Computed values

| formula | theory | remark | thermodynamic threshold (T = 0 K) [eV] |
|---|---|---|---|
| dissociation of an isolated GeF3I molecule into GeF2I and F⁻ upon capture of a free electron | r2SCAN-D4//ωB97X-D3(BJ) | not checked against measurements | 1.71 |